First-principles data

* Ga5AlN6 [P3m1]: PET-OMAD-S+D3(BJ) (machine-learned potential) formation energy per atom -0.83 eV atom⁻¹
* CaGeCO [P3m1]: r²SCAN formation energy per atom 0.00 eV atom⁻¹
* SrAl₂TiO₆ [P4/mmm]: r²SCAN formation energy per atom -2.94 eV atom⁻¹
* LuNbSe₆, two-dimensional crystal: MACE-MPA-0 (machine-learned potential) (remark: doubtful) formation energy per atom -0.86 eV atom⁻¹
* CsAgGe₂Cl₆ [P4/mmm]: MACE-MPA-0 (machine-learned potential) formation energy per atom -0.98 eV atom⁻¹
* YNbO4 [P21]: r²SCAN (remark: doubtful: it includes the strain energy of another functional's geometry) formation energy per atom -3.36 eV atom⁻¹
* TiVO₄ [Pc]: r²SCAN (remark: doubtful: it includes the strain energy of another functional's geometry) formation energy per atom -2.96 eV atom⁻¹
* ordered WS₁.₅Te₀.₅ [Pmn2₁]: PBE+D3(BJ) formation energy per atom -0.72 eV atom⁻¹
* TiZn₂ [P6₃/mmc]: GGA-PBEsol (remark: doubtful: it includes the strain energy of another functional's geometry) formation energy per atom -0.18 eV atom⁻¹
* HfW₅CN₅ [P3m1]: MACE-MPA-0 (machine-learned potential) formation energy per atom -0.32 eV atom⁻¹
* ZnIn4SnN6 [Cm]: SevenNet-0 (machine-learned potential) formation energy per atom 0.04 eV atom⁻¹
* In₃O₄ [Fd3̄m]: GGA-PBE formation energy per atom -1.40 eV atom⁻¹
* ZrGa₈ [I4/mmm]: GGA-PBE formation energy per atom -0.09 eV atom⁻¹
* sulphotsumoite (Bi₃Te₂S): MACE-MPA-0 (machine-learned potential) (remark: doubtful: it includes the strain energy of another functional's geometry) formation energy per atom -0.20 eV atom⁻¹
* PtNi₃GeSi₃ [Pm]: PET-OMat-S (machine-learned potential) formation energy per atom -0.46 eV atom⁻¹
* ordered Sc₀.₈Al₀.₂N [C2/m]: PET-MAD-S 1.6+D3(BJ) (machine-learned potential) formation energy per atom -2.10 eV atom⁻¹
* Pb₄Nb₂O₉ [P3̄m1]: GGA-PBE formation energy per atom -1.84 eV atom⁻¹
* HfMoSi₂C₄ [P3m1]: GGA-PBE formation energy per atom 0.06 eV atom⁻¹
* PbZn₄Te₅ [R3m]: PET-OMAD-S+D3(BJ) (machine-learned potential) formation energy per atom -0.23 eV atom⁻¹
* Rb₂PbCuBr₆ [Fm3̄m]: PET-OMat-S (machine-learned potential) formation energy per atom -1.19 eV atom⁻¹
* AlGa3AsP3 [R3m]: PET-OMAD-S (machine-learned potential) formation energy per atom -0.41 eV atom⁻¹
* PbCaV₂O₆ [P4/mmm]: GGA-PBE formation energy per atom -2.31 eV atom⁻¹
* Cd₂ZnTe₃ [P3m1], P3m1-ordered, unlike-pair fraction 17%: GGA-PBE formation energy per atom -0.44 eV atom⁻¹
* Eu2Nd3Bi3 [P63/mcm]: PBE+U formation energy per atom -0.76 eV atom⁻¹
* Sn₂ZrS₆ [P3̄m1]: MACE-MPA-0+D3(BJ) (machine-learned potential) formation energy per atom -0.92 eV atom⁻¹
* HfW₂CN₂ [P3̄m1]: GGA-PBEsol formation energy per atom -0.59 eV atom⁻¹
* PdSe₂ [P6₃/mmc]: optB88-vdW (remark: doubtful: it includes the strain energy of another functional's geometry) formation energy per atom -0.01 eV atom⁻¹
* ordered In₀.₂₅Ga₀.₇₅Te [P3m1]: PBE+D3(BJ) formation energy per atom -0.29 eV atom⁻¹
* PbHgSe₂ [P4̄m2]: GGA-PBEsol formation energy per atom -0.19 eV atom⁻¹
* ZrSi [P6₃/mmc]: vdW-DF-cx formation energy per atom -0.23 eV atom⁻¹; vs observed: ZrSi (phase not stated): formation enthalpy = -149.5 kJ/mol, or -0.7747 eV/atom
* SnCuO₂ [P4/nmm]: MACE-MPA-0 (machine-learned potential) (remark: doubtful: it includes the strain energy of another functional's geometry) formation energy per atom -1.00 eV atom⁻¹
* LaSc₃O₆ [P3m1]: GGA-PBE (remark: doubtful: it includes the strain energy of another functional's geometry) formation energy per atom -3.29 eV atom⁻¹